C replacing Y (CY) in cubic yttrium oxide (substituting at Wyckoff site 24d with 6 O around it at a mean 2.28 Å, best-case growth environment for doping, C and Y chemical potentials 0 and -5.68 eV versus their elemental reservoirs) was studied in r2SCAN with HSE06 band edges (remark: not checked against measurements), where its defect formation energy at the valence band maximum (q = +1) equals 0.61 eV, its defect formation energy at the valence band maximum (q = 0) equals 4.97 eV, its defect formation energy at the valence band maximum (q = -1) equals 7.72 eV, its defect formation energy at the valence band maximum (q = -2) equals 12.75 eV, its defect formation energy at the valence band maximum (q = -3) equals 17.87 eV and its defect formation enthalpy with the Fermi energy at midgap equals 3.44 eV.
Pd at an interstitial site (Pd$_{\mathrm{i}}$) in wurtzite aluminum nitride (P6$_3$mc, no. 186) (atoms exchanged with reservoirs of the pure elements) was studied in HSE06 (remark: a lower state may be missing; a hybrid suits this metal reservoir poorly; not checked against measurements), where its defect formation energy at the valence band maximum (q = -2) equals 17.41 eV.
Within r2SCAN with HSE06 band edges, B replacing Ca (BCa) in fluorite calcium fluoride (growth conditions chosen to minimise the dopant's formation energy, chemical potentials of 0 eV (B) and -4.27 eV (Ca) referenced to the elements) (remark: an unsure finite-size correction; not checked against measurements) is found to have a defect formation energy at the valence band maximum (q = -3) of 28.38 eV.
Within r2SCAN+rVV10 with HSE06 band edges, Cl at an interstitial site (Cl$_{\mathrm{i}}$) in zinc-blende aluminum antimonide (dopant-favourable growth limit, μ_Cl − μ_Cl(elemental) = -2.31 eV) (remark: a lower state may be missing; not converged with the cell's size; not checked against measurements) is found to have a defect formation energy at the valence band maximum (q = +1) of 2.06 eV.
Within r2SCAN with HSE06 band edges, Pd replacing Ge (PdGe) in zinc-blende GeSi (growth conditions chosen to minimise the dopant's formation energy, chemical potentials of -1.02 eV (Pd) and 0 eV (Ge) referenced to the elements) (remark: not checked against measurements) is found to have a defect formation energy at the valence band maximum (q = 0) of 2.01 eV, a defect formation energy at the valence band maximum (q = -1) of 2.71 eV, a defect formation energy at the valence band maximum (q = -2) of 3.79 eV and a defect formation enthalpy with the Fermi energy at midgap of 2.01 eV.
Mg replacing Al (MgAl) in zinc-blende aluminum phosphide (growth conditions chosen to minimise the dopant's formation energy, chemical potentials of -1.25 eV (Mg) and -1.31 eV (Al) referenced to the elements) was studied in r2SCAN with HSE06 band edges (remark: not checked against measurements), where its defect formation energy at the valence band maximum (q = +1) equals 2.35 eV, its defect formation energy at the valence band maximum (q = 0) equals 1.48 eV, its defect formation energy at the valence band maximum (q = -1) equals 1.97 eV and its defect formation enthalpy with the Fermi energy at midgap equals 0.83 eV.
Mg replacing Ge (MgGe) in rhombohedral germanium telluride (growth conditions chosen to minimise the dopant's formation energy, chemical potentials of -1.98 eV (Mg) and 0 eV (Ge) referenced to the elements) was studied in r2SCAN+rVV10 with HSE06 band edges (remark: not checked against measurements), where its defect formation energy at the valence band maximum (q = 0) equals 0.36 eV and its defect formation enthalpy with the Fermi energy at midgap equals 0.36 eV.
Within HSE06, Sn replacing Te (SnTe) in zinc-blende cadmium telluride (F$\bar{4}$3m, no. 216) (atoms exchanged with reservoirs of the pure elements) (remark: not checked against measurements) is found to have a defect formation energy at the valence band maximum (q = -2) of 5.64 eV.